DFT results

According to PET-OMAD-S (machine-learned potential), InB3N4 in P-43m has a Vickers hardness H_V from an empirical formula of 23.64 GPa, a v_L (polycrystal) of 9.521 km s⁻¹, a transverse elastic wave velocity in the polycrystal of 5.446 km s⁻¹ and a Θ_D (elastic) of 901.0 K. According to PET-OMAD-S (machine-learned potential), WSiN₂ in P3m1 has a compression modulus of 273 GPa. At the PBEsol level, chalcopyrite silver indium disulfide shows an elastic modulus C33 of 75.18 GPa, an elastic modulus C44 of 23.09 GPa, a Hill-averaged Poisson ratio of 0.381, a v_L (polycrystal) of 4.122 km s⁻¹, a transverse elastic wave velocity in the polycrystal of 1.806 km s⁻¹ and a Θ_D (elastic) of 210.9 K. In the lab, it shows a Debye temperature of 201 K (chalcopyrite). According to HSE06, ordered Si₀.₅Ge₀.₅ in P3̄m1 has a calculated bandgap energy of 0.69 eV. In the lab, Si0.5Ge0.5 (alloy, amorphous) shows an optical gap of 1.43 eV (film, hydrogenated a-Si,Ge:H, about 50 at.% Ge, magnetron sputtered, Tauc plot).